According to r2SCAN meta-GGA, SrPdGa2Ge [Imm2] has an occupation n_4s per Ge atom of 1.4, a band center ε_4s − E_F of occupied Ge states of -8.85 eV, an occupation n_4p per Ge atom of 3.1 and a band center ε_4p − E_F of occupied Ge states of -2.99 eV. At the r2SCAN meta-GGA level, BaIn2F8 [C2/m] shows an occupation n_5p per Ba atom of 5.9, an occupied Ba 5p band center relative to the valence band maximum of -8.41 eV, an occupation n_5s per In atom of 0.4, an occupied In 5s band center relative to the valence band maximum of -4.44 eV, an occupation n_5p per In atom of 0.5 and an occupied In 5p band center relative to the valence band maximum of -2.88 eV. At the r²SCAN+rVV10 level, Sr3RhSb2 [Pnma] shows an occupation n_4d per Rh atom of 8.8, a band center ε_4d − E_F of occupied Rh states of -1.62 eV, an occupation n_5s per Sb atom of 1.7, a band center ε_5s − E_F of occupied Sb states of -8.97 eV, an occupation n_5p per Sb atom of 4.5 and a band center ε_5p − E_F of occupied Sb states of -2.11 eV. According to r²SCAN+rVV10, Ba2LuS3Br [P4/nmm] has an occupation n_5p per Ba atom of 6.0, an occupied Ba 5p band center relative to the valence band maximum of -12.31 eV, an occupation n_5d per Lu atom of 2.1, an occupation n_4f per Lu atom of 14, an occupied Lu 4f band center relative to the valence band maximum of -3.22 eV and an occupation n_3p per S atom of 5.1. At the r²SCAN+rVV10 level, Ba2EuI6 [P-62m] shows an occupation n_5p per Ba atom of 6.0, an occupied Ba 5p band center relative to the valence band maximum of -14.77 eV, an occupation n_5d per Eu atom of 1.3, an occupation n_4f per Eu atom of 7.0, an occupied Eu 4f band center relative to the valence band maximum of -0.04 eV and an occupation n_5p per I atom of 5.6. According to r2SCAN meta-GGA, MgSiF6 [P-31c] has an occupation n_3p per Si atom of 0.6, an occupied Si 3p band center relative to the valence band maximum of -4.25 eV, an occupation n_2p per F atom of 5.7 and an occupied F 2p band center relative to the valence band maximum of -1.94 eV. At the r2SCAN meta-GGA level, Ba3Rh2Ga9 [Immm] shows an occupation n_4p per Ga atom of 2.3 and a band center ε_4p − E_F of occupied Ga states of -2.99 eV. According to r2SCAN meta-GGA, BaCoRhGe2 [I-4m2] has an occupation n_4s per Ge atom of 1.6, a band center ε_4s − E_F of occupied Ge states of -8.90 eV, an occupation n_4p per Ge atom of 3.1 and a band center ε_4p − E_F of occupied Ge states of -3.07 eV. According to r2SCAN meta-GGA, LiSrAgGeS4 [I-4] has an occupation n_4d per Ag atom of 9.8, an occupied Ag 4d band center relative to the valence band maximum of -3.46 eV, an occupation n_4s per Ge atom of 1.2, an occupied Ge 4s band center relative to the valence band maximum of -10.73 eV, an occupation n_4p per Ge atom of 2.2 and an occupation n_3p per S atom of 4.9. At the r2SCAN meta-GGA level, ZrRhPdGa [F-43m] shows an occupation n_4d per Zr atom of 2.8, a band center ε_4d − E_F of occupied Zr states of -3.21 eV, an occupation n_4d per Rh atom of 8.4, a band center ε_4d − E_F of occupied Rh states of -2.85 eV, an occupation n_4d per Pd atom of 9.2 and a band center ε_4d − E_F of occupied Pd states of -3.97 eV. At the r2SCAN meta-GGA level, Y2CoAuC [P4/mmm] shows an occupation n_4d per Y atom of 2.1, a band center ε_4d − E_F of occupied Y states of -2.73 eV, an occupation n_3d per Co atom of 7.7, a band center ε_3d − E_F of occupied Co states of -2.37 eV, an occupation n_5d per Au atom of 9.6 and a band center ε_5d − E_F of occupied Au states of -5.03 eV. At the r²SCAN+rVV10 level, AuTeI [P21/c] shows an occupation n_5d per Au atom of 9.5, an occupied Au 5d band center relative to the valence band maximum of -4.17 eV, an occupation n_5s per Te atom of 1.9, an occupied Te 5s band center relative to the valence band maximum of -11.15 eV, an occupation n_5p per Te atom of 4.1 and an occupied Te 5p band center relative to the valence band maximum of -2.86 eV. According to r²SCAN+rVV10, C7H14CdN2O11P2 [P-1] has an occupation n_2p per C atom of 2.5, an occupied C 2p band center relative to the valence band maximum of -5.42 eV, an occupation n_3p per P atom of 1.3, an occupied P 3p band center relative to the valence band maximum of -5.92 eV, an occupation n_2p per O atom of 5.0 and an occupied O 2p band center relative to the valence band maximum of -3.76 eV. According to r2SCAN meta-GGA, KBa2Bi2O7 [I4mm] has an occupation n_6p per Bi atom of 1.1, a band center ε_6p − E_F of occupied Bi states of -5.24 eV, an occupation n_2p per O atom of 5.1 and a band center ε_2p − E_F of occupied O states of -3.18 eV. At the r2SCAN meta-GGA level, Ba2Pt12Ga7 [P-6] shows an occupation n_4p per Ga atom of 2.2 and a band center ε_4p − E_F of occupied Ga states of -4.10 eV. At the r2SCAN meta-GGA level, TmBi2O4I [P4/mmm] shows an occupation n_5d per Tm atom of 1.1, an occupied Tm 5d band center relative to the valence band maximum of -3.50 eV, an occupation n_6s per Bi atom of 1.7, an occupied Bi 6s band center relative to the valence band maximum of -8.71 eV, an occupation n_6p per Bi atom of 1.5 and an occupied Bi 6p band center relative to the valence band maximum of -3.83 eV.